DFT results

We ran phonons at Γ and the response to a field (r²SCAN+rVV10) on SbSe2 (space group Cmc21) and found that its static permittivity, as AMSET was given it is 105.6 and its polar phonon's effective energy is 16 meV.

We ran phonons alone in r²SCAN, at 300 K on Ti2VC3 (space group P-3m1) (spin-orbit: if heavy) and found that its phonon-limited resistivity at 300 K is 32.46 μΩ cm and its mean free path of electrons at 300 K is 4.4 nm.

We ran r²SCANh on RbAgHfTe3 (space group P21/m) and found that its net magnetic moment is 0.00 μB/atom.

When CdInAsS (space group R3m) is calculated with r²SCAN+rVV10, the bulk modulus is 61 GPa.

We ran DFT (r2SCAN) on Au4SnO4 (space group P42/n) and found that its lattice thermal conductivity in its best direction at 300 K by the Boltzmann equation in r2SCAN is 0.99 W/(m K).

When CaV2O6 (space group C2/m) is calculated with DFT (r2SCAN), the lattice thermal conductivity in its best direction at 300 K by the Boltzmann equation in r2SCAN is 6.88 W/(m K).

When Ir3Au (space group R-3m) is calculated with G0W0 from r²SCAN, the lifetime of electrons at 2 eV by G0W0 is 3.8 fs, the inelastic mean free path of electrons at 2 eV by G0W0 is 4.4 nm, the inelastic mean free path of electrons at 5 eV by G0W0 is 2.57 nm, the lifetime of holes at 2 eV by G0W0 is 4.2 fs and the inelastic mean free path of holes at 2 eV by G0W0 is 2.0 nm.

When Sc6MoO12 (space group R-3) is calculated with DFT (r2SCAN), the lattice thermal conductivity in r2SCAN at 300 K in the best direction is 5.77 W/(m K).

We ran r²SCAN+U on Ni2FeSbO6 (space group R3) (temperature: 300) and found that its share of the heat-carrying phonons' scattering that is by four-phonon collisions at 300 K by the Boltzmann equation in r2SCAN+U is 3.0 % and its free path beyond which half of the heat is carried at 300 K by the Boltzmann equation in r2SCAN+U is 74.4 nm.

We ran DFT (r2SCAN) on Zr2CN (space group R-3m) and found that its spread of the superconducting gap over the Fermi surface in r2SCAN, with any correction for spin-orbit coupling is 31 %, its London penetration depth without defects in r2SCAN, with any correction for spin-orbit coupling is 37 nm, its coherence length without defects in r2SCAN, with any correction for spin-orbit coupling is 354 nm, its product of λ and the phonons' mean square energy in r2SCAN, with any correction for spin-orbit coupling is 1074 meV² and its logarithmic mean energy of the phonons that couple in r2SCAN, with any correction for spin-orbit coupling is 38.2 meV.

We ran DFT (r2SCAN) on Fe8Co2Ga (space group C2/m) and found that its formation energy is -0.11 eV/atom.

When the (151) surface plane of TaGa2 (space group Cmcm) is calculated with DFT (r2SCAN), the work function is 4.27 eV.

When Ca2ScRuO6 (space group P21/c) is calculated with DFT (r2SCAN), the formation energy is -2.77 eV/atom.

We ran DFT (r2SCAN) on YScAl (space group P63/mmc) (remark: the magnetic order is undecided) and found that its largest atomic moment is 0.19 μB, its magnetisation is 0.10 T, its size of the spin polarisation at Fermi level is 41 % and its lead of parallel spins over the best other order is 2 meV per magnetic atom.

We ran DFT (r2SCAN) on Ag9AlS6 (space group P1) and found that its rise of the highest Raman-active line for 1% of linear compression is 12.8 cm⁻¹.

When Hf2N2S (space group Immm) is calculated with Boltzmann equation in r²SCAN+rVV10, the share of the lattice thermal conductivity that is tunnelling between modes at 300 K by the Boltzmann equation in r2SCAN is 0.76 %, the ratio of the best direction's lattice thermal conductivity to the worst's at 300 K by the Boltzmann equation in r2SCAN is 2.39, the lattice thermal conductivity in its worst direction at 300 K by the Boltzmann equation in r2SCAN is 8.11 W/(m K), the mean width of the phonons, as a share of their frequency, at 300 K by the Boltzmann equation in r2SCAN is 1.53 % and the mean lattice thermal conductivity at 300 K by the Boltzmann equation in r2SCAN is 15.12 W/(m K).